Computed values

formula & space group & case & theory & result \\
\hline
Li2Mn3(BO3)3 & P1 & - & r²SCAN+U & magnetization M 0.00 μB/atom \\
monoclinic Mg2 Te3 Zn1 & Cc & carriers: holes, per-atom: 0.1 & PBEsol & T$_c$ at a hole doping level of 0.1 per atom 0.5 K; superconducting critical temperature T$_c$ at a hole doping of 0.1 per atom (anisotropic theory) 0.5 K; λ at 0.1 holes/atom 0.49; ħω_log at a doping level of 0.1 holes per atom 5.6 meV \\